Simulation summary

| Compound | Space group | experiment | Theory | Formation energy [eV atom⁻¹] |
|---|---|---|---|---|
| EuSrNBr | P2/m, no. 10 | - | r²SCAN | -1.55 |
| Os2B3 | P63/mmc, no. 194 | - | r²SCAN | -0.27 |
| VO (vanadium monoxide) | P2/c, no. 13 | VO (Fm-3m): formation enthalpy = -100 kcal/mol (298 K) | r2SCAN+U | -2.09 |
| AuPtLa | P-62m, no. 189 | - | r2SCAN+rVV10 | -1.01 |
| Co2FeGe2 | P-6m2, no. 187 | - | r²SCAN | 0.07 |
| CoSnAs2O6 | I-42d | - | r2SCAN+U | -1.50 |
| YH | P4/mmm | - | GGA-PBE | -0.48 |
| ThMn2CoGe | I4mm | - | r²SCAN | -0.33 |